Calculated properties

orthorhombic Cs2RbGaBi2 (Ibam) | r²SCAN + spin-orbit coupling | magnitude of the valence-band spin splitting 0.00 meV | α (VB spin splitting) 0.00 eV Å | conduction-electron spin splitting 0.00 meV | SOC-induced spin-splitting parameter α (conduction band) 0.00 eV Å